First-principles data

RPBE//rev-vdW-DF2 gives CH3CH2CH2C on the mixed nickel/silicon-terminated NiSi (111) surface (remark: the same calculation in rev-vdW-DF2 missed its lab check) a ΔE_f [CH4(g)/H2(g) reference] of 3.83 eV.